First-principles data

HfTe4 (P21/m, monoclinic) was studied in optB86b-vdW, where its ρ_calc equals 7.01 g/cm^3 and its ΔE vs. competing phases equals 27 meV per atom.